| Crystal | Case | Functional | Remark | Isotropic hyperfine coupling constant of ¹⁷⁷Hf [MHz] | ¹⁷⁷Hf dipolar HFC A_dip (A∥ = A_iso + 2A_dip) [MHz] |
|---|---|---|---|---|---|
| m-HfO₂ | La_Hf, charge +1, spin 1, about C1 symmetry, nucleus: Hf with 7 O at 2.02 to 2.45 Å, 2.05 Å from the atom with the most spin | HSE06 | a lower, rearranged state exists; the isotropic part lacks core polarization | -11.5 | -0.50 |